DFT results

Within rVV10, V₂Re₂STe₇ (P3m1, #156) is found to have a magnetization M of 0.26 μ_B/atom.

Within PBEsol, VTaCoSi2 (I-4m2) is found to have a magnetization M of 0.53 μ_B/atom.

Ag₅CoSn₂ (R3m, #160) was studied in r2SCAN, where its magnetization M equals 0.22 μ_B/atom.

Within OFR2, NiTi (P31m, #157) (at 4 GPa) is found to have a magnetization M of 0.18 μ_B/atom.

BaSmGe₂ (Cmcm, #63) was studied in HSE12s, where its magnetization M equals 1.53 μ_B/atom.

Co₃Ni (I4/mmm, #139) was studied in PBEsol, where its magnetization M equals 1.40 μ_B/atom.

LaErCu₂Si₂ (P3̄m1, #164) was studied in PBEsol, where its magnetization M equals 0.45 μ_B/atom.

Within optB88-vdW, MnPtRh2 (P4/mmm) (at 2.5 GPa) is found to have a magnetization M of 0.77 μ_B/atom.

Within PBEsol+SOC, Cr₂NiAu (P4/mmm, #123) is found to have a magnetization M of 0.00 μ_B/atom.

Within HSE06, Y₂CoAgO₆ (R3̄, #148) is found to have a magnetization M of 0.20 μ_B/atom.

Within r2SCAN, FeMn (Pm3̄m, #221) is found to have a magnetization M of 1.51 μ_B/atom.

Within BEEF-vdW, Fe₄CoGa₅ (P4/mmm, #123) (-1% biaxial strain in the (001) plane) is found to have a magnetization M of 0.23 μ_B/atom.

Fe4AuGeC2 (P-6m2) was studied in rMS-RPBEl, where its magnetization M equals 0.70 μ_B/atom.

Within optB86b-vdW, Ta3Nb2CrC6 (P3m1) (-4.5% uniaxial strain along [1-100]) is found to have a magnetization M of 0.12 μ_B/atom.

Within PBEsol, K₂MnGeF₆ (R3̄, #148) (+2% biaxial strain in the (0001) plane) is found to have a magnetization M of 0.50 μ_B/atom.

CrIrPd₆ (P4/mmm, #123) was studied in r2SCAN (remark: doubtful), where its magnetization M equals 0.17 μ_B/atom.